Computed values

## C12H10ClF3O3 (P-1)
r2SCAN+rVV10 results
mean Bader effective charge QB of C: 0.42 e
mean Bader effective charge QB of H: 0.07 e
mean Bader effective charge QB of O: -1.19 e
mean Bader effective charge QB of Cl: -0.18 e
mean Bader effective charge QB of F: -0.68 e

## BaZnAl2 (R3m)
DFT (r2SCAN) results
mean Bader effective charge QB of Ba: 1.14 e
mean Bader effective charge QB of Zn: -1.20 e
mean Bader effective charge QB of Al: 0.03 e

## Li2Sm2Ge3 (Cmcm)
DFT (r2SCAN) results
mean Bader effective charge QB of Li: 0.83 e
mean Bader effective charge QB of Sm: 1.44 e
mean Bader effective charge QB of Ge: -1.51 e

## VPS4 (C2/m)
r2SCAN+rVV10 results
mean Bader effective charge QB of V: 1.54 e
mean Bader effective charge QB of P: 1.48 e
mean Bader effective charge QB of S: -0.75 e

## cubic BaPtAs
r2SCAN+rVV10 results
mean Bader effective charge QB of Ba: 1.29 e
mean Bader effective charge QB of Pt: -0.88 e
mean Bader effective charge QB of As: -0.41 e

## LaYRh2Ge4 (Immm)
DFT (r2SCAN) results
mean Bader effective charge QB of La: 1.58 e
mean Bader effective charge QB of Y: 1.69 e
mean Bader effective charge QB of Rh: -0.97 e
mean Bader effective charge QB of Ge: -0.33 e

## Hf3Zr2Ni2 (C2/m)
DFT (r2SCAN) results
mean Bader effective charge QB of Hf: 0.70 e
mean Bader effective charge QB of Zr: 0.93 e
mean Bader effective charge QB of Ni: -1.98 e

## La3MgC (Pm-3m)
DFT (r2SCAN) results
mean Bader effective charge QB of La: 1.06 e
mean Bader effective charge QB of Mg: -1.16 e
mean Bader effective charge QB of C: -2.01 e

## Hf2Zn (I4/mmm)
DFT (r2SCAN) results
mean Bader effective charge QB of Zn: -1.15 e

## Ti5NbRh6 (Immm)
DFT (r2SCAN) results
mean Bader effective charge QB of Ti: 1.43 e
mean Bader effective charge QB of Nb: 0.73 e
mean Bader effective charge QB of Rh: -1.31 e

## TiNb2B4 (Immm)
DFT (r2SCAN) results
mean Bader effective charge QB of Ti: 1.54 e
mean Bader effective charge QB of Nb: 1.07 e
mean Bader effective charge QB of B: -0.92 e

## Pd7ZnSb2 (I4/mmm)
DFT (r2SCAN) results
mean Bader effective charge QB of Pd: -0.25 e
mean Bader effective charge QB of Zn: 0.56 e
mean Bader effective charge QB of Sb: 0.61 e